Simulation summary

With rVV10, we obtain for a sheet of WMoSSe3 (P21/m) (4 layers) an electron affinity of 4.04 eV.
With HSE06+D3, we obtain for a sheet of HfSe3 (P21/m) (3 layers) an electron affinity of 4.73 eV.
With TASK, we obtain for the (11-20) surface plane of NaLiBe2As2 (P-3m1, no. 164) (thickness t = 3.8 Å) an electron affinity of 1.14 eV.
With LDA, we obtain for the (0 1 0) surface plane of Ga5AlP4As2 (Cm, no. 8) (thickness t = 11.7 Å) an electron affinity of 4.45 eV.